reaction MoCp(CO)2(NO)* → MoCp(CO)(NO)* + CO* on Mo(110) precovered with 1.7 (Cp) per nm², supercell area of 1.75 nm² / harmonic transition-state theory on r2SCAN+rVV10//rev-vdW-DF2 (remark: the same calculation in rev-vdW-DF2 missed its lab check on clean surfaces' barriers; may be too fast, as any rise to the separated fragments isn't counted) / decadic logarithm of the reactive sticking coefficient at 300 °C in the absence of blocking by the layer: 0.0
reaction N2H4* → 2 NH2* on Ru(0001) precovered with 1.9 (EtCp) per nm², supercell area of 1.59 nm² / harmonic transition-state theory on RPBE//rev-vdW-DF2 (remark: any barrier to entering the layer is left out) / decadic logarithm of the reactive sticking coefficient at 300 °C in the absence of blocking by the layer: -8.1